Calculations on Cu21IrAg2 (P2/m) with HISS (remark: doubtful: it includes the strain energy of another functional's geometry) yield an energy of mixing from AgCu7 and IrCu7 in the Pmmm structure of 7.538 meV/atom.